Simulation summary

Stillinger-Weber (force field) run on cubic HgTe (F-43m), under biaxial strain of -4.5% in the (001) plane, other dimensions fixed finished: lowest ω_opt(Γ) (< 0 if imaginary) = 184.7 cm-1
HSE06+D3(BJ) run on monoclinic BiInSb2S6 (Cm), at 2 GPa finished: lowest ω_opt(Γ) (< 0 if imaginary) = 57.91 cm-1